DFT results

crystal & system & method & remark & result \\
\hline
a free-standing (110) film of 6 cation layers cut from tetragonal (P42/nmc) ZrO2 & indexed on a 3.6 × 3.6 × 5.2 Å cell, with 1 HCl taken up on each face per 26 Å² cell & r2SCAN+rVV10 & not checked against measurements; it may have no barrier to the lower form; sensitive to the arrangement of H; only metastable & cation sublattice layer spacing L1–L2 (L1 at the face with the higher vacuum level E$_{vac}$) 2.486 Å; cation sublattice layer spacing L2–L3 (L1 at the face with the higher vacuum level E$_{vac}$) 2.573 Å; cation sublattice layer spacing L3–L4 (L1 at the face with the higher vacuum level E$_{vac}$) 2.533 Å; cation sublattice layer spacing L4–L5 (L1 at the face with the higher vacuum level E$_{vac}$) 2.628 Å; cation sublattice layer spacing L5–L6 (L1 at the face with the higher vacuum level E$_{vac}$) 2.436 Å \\
a free-standing (112) film of 8 cation layers cut from tetragonal (P42/nmc) Hf0.5Zr0.5O2 & indexed on a 3.6 × 3.6 × 5.2 Å cell, Hf and Zr in alternate planes, with 3 HCl taken up on each face per 37 Å² cell & r2SCAN+rVV10 & not checked against measurements; it may have no barrier to the lower form; sensitive to the arrangement of H; only metastable & cation sublattice layer spacing L1–L2 (L1 at the face with the higher vacuum level E$_{vac}$) 1.762 Å; cation sublattice layer spacing L2–L3 (L1 at the face with the higher vacuum level E$_{vac}$) 1.820 Å; cation sublattice layer spacing L3–L4 (L1 at the face with the higher vacuum level E$_{vac}$) 1.817 Å; cation sublattice layer spacing L4–L5 (L1 at the face with the higher vacuum level E$_{vac}$) 1.823 Å; cation sublattice layer spacing L5–L6 (L1 at the face with the higher vacuum level E$_{vac}$) 1.794 Å; cation sublattice layer spacing L6–L7 (L1 at the face with the higher vacuum level E$_{vac}$) 1.903 Å \\
a free-standing (100) film of 6 cation layers cut from non-polar orthorhombic (Pbcn) HfO2 & indexed on a 4.9 × 5.7 × 5.2 Å cell, at -3% biaxial strain, bare & r2SCAN+rVV10 & not checked against measurements; it may have no barrier to the lower form; only metastable & cation sublattice layer spacing L1–L2 (L1 at the face with the higher vacuum level E$_{vac}$) 2.703 Å; cation sublattice layer spacing L2–L3 (L1 at the face with the higher vacuum level E$_{vac}$) 2.501 Å; cation sublattice layer spacing L3–L4 (L1 at the face with the higher vacuum level E$_{vac}$) 2.510 Å; cation sublattice layer spacing L4–L5 (L1 at the face with the higher vacuum level E$_{vac}$) 2.611 Å; cation sublattice layer spacing L5–L6 (L1 at the face with the higher vacuum level E$_{vac}$) 2.202 Å \\